Calculations on triclinic Mo9Ni7P6 [#2] with r2SCAN meta-GGA yield a bulk modulus K of 260 GPa.
Calculations on a film of cubic BaTe(100) on rhombohedral Al2O3(01-12) with r2SCAN+rVV10 yield an interfacial work of separation of 0.921 J/m2, a shortest interatomic distance across the interface of 2.76 Å and an interfacial dipole of -0.524 eV.
With r2SCAN+rVV10 with HSE06 band edges, we obtain for cubic ScPtSb(110)/cubic KBr(100) an Ev(ScPtSb) - Ev(KBr) of 4.24 eV and an Ec(ScPtSb) - Ec(KBr) of -0.495 eV.
Calculations on I4/mmm In(110) on Pbcn V2C(111) with r2SCAN+rVV10 yield an interfacial work of separation of 2.75 J/m2, a shortest interatomic distance across the interface of 2.37 Å and a contact potential difference Φ(In) − Φ(V2C) of 0.353 eV.